Calculated properties

InCd<sub>7</sub>P<sub>16</sub> (P1), carriers: holes
functional: HSE06 hybrid DFT
hole mass in HSE06 without spin-orbit coupling, in the lightest direction: 0.65 mₑ
hole mass in HSE06 without spin-orbit coupling, in the heaviest direction: 5.78 mₑ
assured density-of-states mass of the holes in HSE06 without spin-orbit coupling: 1.06 mₑ
complexity factor of the holes in HSE06 without spin-orbit coupling: 1.0
assured complexity factor of the holes in HSE06 without spin-orbit coupling: 1.0
least vertical distance from the holes' band to the next, near its edge, in HSE06 without spin-orbit coupling: 1.20 eV

Sc<sub>31</sub>AgSe<sub>32</sub>S<sub>16</sub> (P1)
functional: r2SCANh
computed band gap: 0.60 eV

PtPdTe<sub>3</sub> (P2<sub>1</sub>/m)
functional: r2SCAN+rVV10
net moment: 0.00 μB per atom

Fe5AlB4 (Pmmm), (010) surface
functional: r2SCAN meta-GGA
surface energy: 2.28 J/m²